Computed values

Sc interface diffusion at the Ru(0001) ∥ TiN(111) CSL interface (Ti termination), coincidence-site match of 16:13 surface cells, θ = 13.9°, TiN strain 0.3%, 0.3% / RPBE (remark: the same calculation in r2SCAN missed its lab check; an idealized interface) / excess energy of Sc on a substitutional site over the most favorable Sc configuration there 0.00 eV / energy difference between the substitutional Sc–vacancy pair on Ru sites and the most stable state of Sc there 1.28 eV